Computed values

orthorhombic NdCoO3 (Pnma) | r2SCAN (remark: 4f moments left out) | total magnetic moment per atom: 0.00 μB/atom
Ba4Sb2Te (I-42d, No. 122), (211) surface | r2SCAN (remark: perhaps lowered by a distortion) | surface energy: 0.51 J/m^2
Pd7PtIn2Al2 (Pm, No. 6) | r2SCAN | formation energy per atom: -0.68 eV atom⁻¹
GeSi3 (R-3m, No. 166) | r2SCAN | V/N: 20.7 Å3/atom
La8PtUTa6O32 (P1, No. 1), (001) surface | r2SCAN (remark: may be polar) | surface energy: 1.08 J/m^2
Cs2PtGe2 (Cmcm) | r2SCAN+rVV10 | total magnetic moment per atom: 0.00 μB/atom
CaHgTe2 (Pa-3, No. 205) | r2SCAN+rVV10 | V/N: 32.4 Å3/atom
NiCu11Ge4 (P21/m), (001) surface | r2SCAN (remark: on the NiCuGe2 side of (001), next to Cu and Ni) | EFS(H2 dissociation, adjacent fragments, r²SCAN): -0.85 eV